Sc4C2SbTe (space group #187), neutral Te_Sc center (site 1 of 2), 32-atom cell, from the pure elements; MS-PBEl (remark: doubtful: it includes the strain energy of another functional's geometry); formation energy 4.0 eV
NaLiTeF6 (space group #149); WC; me* 1.88 m_0
NiFe2Se4, (001) slab, about 10 Å thick; r²SCAN (remark: doubtful); work function 5.1 eV
CsSrSbBr6(11-20) (space group #149), 15.2 Å film; DFT-LDA (remark: doubtful: the cells may differ in a second way, such as a distortion that only some of them made, so their differences needn't come from the stated change); E_vac − E_CBM 3.9 eV
TiTaSi, (100) slab, about 11 Å thick (on the ordered crystal's own axes); GGA-PBEsol; work function 4.1 eV
TiSe2, S_Se center in a sheet, 1 in 24; GGA-PBEsol; ΔE_sub -0.4 eV
NaAuI3 (space group #12); r²SCAN; me* 0.38 m_0
In6GaAlP8 (space group R3m), neutral P vacancy (site 4 of 8), 48-atom cell, from the pure elements; GGA-PBEsol; formation energy 3.5 eV
Mo8P5 (space group #6); HSEsol; electronic DOS in a window of about ±0.4 eV centered on the Fermi energy 0.410 states/eV per atom
Ti6Al2C, (111) slab, about 14 Å thick (on the ordered crystal's own axes); SOGGA; work function 4.3 eV
In3NAsSb (space group Cm), (010) surface, 4.1 Å film; r²SCAN; E_vac − E_VBM 5.3 eV
Al5PAsSb3 (space group #160), Si_Al center (next to 3 P and 1 Sb), 1 in 20; DFT-LDA (remark: doubtful: it includes the strain energy of another functional's geometry); ΔE_sub 1.7 eV